With HSE06, we obtain for a C substitutional on S (C_S) in ordered GeSe0.75S0.25 (P-1) (chemically ordered alloy) (remark: a further charge may be stable) a highest thermodynamically stable charge state of 0.00 e and a lower end of the stable charge-state range of -2 e. With r²SCAN, we obtain for an ordered substitutional alloy with Sb occupying 1/4 of the As sites in gallium arsenide (F-43m) (Ga4As3Sb (P-43m), uncharged cell, stretched in the [111] direction with all other strains free to relax) an E_strain at tensile strain ε = 1% of 1.0 meV atom⁻¹, an E_strain at tensile strain ε = 2.5% of 5.9 meV atom⁻¹, an E_strain at tensile strain ε = 5% of 22.9 meV atom⁻¹, an E_strain at tensile strain ε = 7.5% of 49.3 meV atom⁻¹, an E_strain at tensile strain ε = 10% of 83.4 meV atom⁻¹ and an E_strain at tensile strain ε = 12.5% of 123.2 meV atom⁻¹.